compound, method, remark, result
BaF2 (110) [Fm-3m]/TiAl (001) [P4/mmm] junction, r²SCAN+rVV10, this method missed its lab check, static permittivity of the film's bulk crystal along the normal 7.33; electronic permittivity of the film's bulk crystal along the normal 2.30
Al (111)–PtCoO2 (01−12) (delafossite type) interface, r²SCAN+rVV10, -, spacing 1.58 Å
InAs/InAs0.3125P0.4375Sb0.25 interface (substrate: InAs(001)), HSE06+SOC, -, electron barrier from the first layer into the second 0.239 eV; hole barrier from the first layer into the second -0.121 eV; calculated first layer's gap 0.300 eV; calculated second layer's gap 0.418 eV
a-Al2O3–crystalline NbC interface, r²SCAN, a learned potential made the glass, work function of the parted electrode 3.702 eV; unrelaxed work of separation 1.289 J/m²